Cs2CaH2F2 [I4/mmm] by r²SCAN -> magnitude of e²qQ/h at the Ca site 0.794 MHz, highest ν_NQR(Ca) 0.170 MHz, principal EFG component Vzz at the H site 0.17 ×10²¹ V/m², hydrogen electric field gradient (EFG) asymmetry parameter 0.00, magnitude of e²qQ/h at the H site 0.012 MHz, highest ν_NQR(H) 0.009 MHz
LaNi2P2 [I4/mmm] by r²SCAN -> magnitude of e²qQ/h at the Ni site 6.66 MHz, highest ν_NQR(Ni) 3.33 MHz, principal EFG component Vzz at the P site 3.55 ×10²¹ V/m², phosphorus electric field gradient (EFG) asymmetry parameter 0.00
NiZrHfSi2 [C2/m] by r²SCAN -> magnitude of e²qQ/h at the Zr site 16.1 MHz, highest ν_NQR(Zr) 4.55 MHz, principal EFG component Vzz at the Ni site 2.00 ×10²¹ V/m², nickel electric field gradient (EFG) asymmetry parameter 0.30, magnitude of e²qQ/h at the Ni site 7.83 MHz, highest ν_NQR(Ni) 3.97 MHz
Ta2Ca2O7 [C2/m] by r²SCAN -> magnitude of e²qQ/h at the Ta site 865 MHz, highest ν_NQR(Ta) 180 MHz
MnBaCsO4 [Pnma] by r²SCAN+U -> magnitude of e²qQ/h at the Ba site 69.1 MHz, highest ν_NQR(Ba) 35.1 MHz, principal EFG component Vzz at the Mn site 0.60 ×10²¹ V/m², manganese electric field gradient (EFG) asymmetry parameter 0.46, magnitude of e²qQ/h at the Mn site 4.81 MHz, highest ν_NQR(Mn) 1.39 MHz
Fe7Sc4Ge6 [Im-3m] by r²SCAN -> magnitude of e²qQ/h at the Ge site 22.4 MHz, highest ν_NQR(Ge) 3.73 MHz
La2Pd4ZnGa3 [P-4m2] by r²SCAN -> magnitude of e²qQ/h at the Zn site 9.50 MHz, highest ν_NQR(Zn) 2.85 MHz
Nb4AlGeC2 [P-6m2] by r²SCAN -> magnitude of e²qQ/h at the Ge site 71.5 MHz, highest ν_NQR(Ge) 11.9 MHz, principal EFG component Vzz at the C site -0.03 ×10²¹ V/m²
Ir5NiMg2B2 [P4/mbm] by r²SCAN -> magnitude of e²qQ/h at the Ni site 14.1 MHz, highest ν_NQR(Ni) 7.13 MHz, principal EFG component Vzz at the B site 0.40 ×10²¹ V/m², boron electric field gradient (EFG) asymmetry parameter 0.04, magnitude of e²qQ/h at the B site 0.389 MHz, highest ν_NQR(B) 0.195 MHz
ScLa2Si2 [Immm] by r²SCAN -> magnitude of e²qQ/h at the Sc site 20.2 MHz, highest ν_NQR(Sc) 4.23 MHz, principal EFG component Vzz at the Si site 3.47 ×10²¹ V/m², silicon electric field gradient (EFG) asymmetry parameter 0.64
MnTaP [P-62m] by r²SCAN -> magnitude of e²qQ/h at the Mn site 8.75 MHz, highest ν_NQR(Mn) 2.43 MHz
NiCoMg2As2 [Ibam] by r²SCAN -> magnitude of e²qQ/h at the Co site 27.3 MHz, highest ν_NQR(Co) 5.63 MHz, principal EFG component Vzz at the Ni site -1.45 ×10²¹ V/m², nickel electric field gradient (EFG) asymmetry parameter 0.67, magnitude of e²qQ/h at the Ni site 5.69 MHz, highest ν_NQR(Ni) 3.05 MHz
SrMg14CoO16 [Pmmm] by r²SCAN+U -> magnitude of e²qQ/h at the Co site 102 MHz, highest ν_NQR(Co) 20.0 MHz
AlIn2Pd4Ca [R-3m] by r²SCAN -> magnitude of e²qQ/h at the In site 172 MHz, highest ν_NQR(In) 28.6 MHz, principal EFG component Vzz at the Al site -1.79 ×10²¹ V/m², aluminum electric field gradient (EFG) asymmetry parameter 0.00, magnitude of e²qQ/h at the Al site 6.33 MHz, highest ν_NQR(Al) 1.90 MHz
Co2NbSc [P4/mmm] by r²SCAN -> magnitude of e²qQ/h at the Nb site 29.0 MHz, highest ν_NQR(Nb) 4.84 MHz, principal EFG component Vzz at the Co site 0.49 ×10²¹ V/m², cobalt electric field gradient (EFG) asymmetry parameter 0.00, magnitude of e²qQ/h at the Co site 4.96 MHz, highest ν_NQR(Co) 1.06 MHz
Co2Ti2Mg [P4/mbm] by r²SCAN -> magnitude of e²qQ/h at the Ti site 20.1 MHz, highest ν_NQR(Ti) 4.27 MHz, principal EFG component Vzz at the Co site 2.42 ×10²¹ V/m², cobalt electric field gradient (EFG) asymmetry parameter 0.70, magnitude of e²qQ/h at the Co site 24.6 MHz, highest ν_NQR(Co) 5.00 MHz